Ga2RuY6 (P31m, #157), neutral Ru-on-Ga antisite defect (Ru_Ga), 27-atom cell, μ_i = μ_i(pure element) / r2SCAN meta-GGA / formation energy 1.14 eV
In8N3P2As3 (Pm, #6), S atom occupying a P lattice site (S_P) (site 2 of 2), substitution level 1/4 / MS0 (remark: doubtful: it includes the strain energy of another functional's geometry) / substitution energy -1.08 eV
SnIrCa (P4/nmm, #129) / MACE-MPA-0 (machine-learned potential) (remark: without LO-TO splitting) / highest zone-center phonon frequency 164 cm-1
Li2GeZrSe4 (P2/m, #10), Cl atom occupying a Se lattice site (Cl_Se) (next to 1 Ge, 3 Li and 2 Zr), substitution level 1/16 / DFT (PBEsol) / substitution energy -0.46 eV
(001) wolframite-type indium tantalate surface, 10.3 Å thin film / HSEsol / calculated smallest direct gap 4.309 eV
(110) YMg3Ca2 surface (P4/mmm, #123), 10.8 Å thin film / r2SCAN+D3(BJ) / surface energy 0.86 J/m2
In2Bi2Sb2Te9 (C2/m, #12), atomically thin sheet, layer number N = 1 / rVV10 / ionization energy 5.34 eV
Al2PAs (R-3m, #166), neutral As vacancy (V_As), 32-atom supercell / HSE12s / density of states within about 0.4 eV of the Fermi level 0.177 states/eV per atom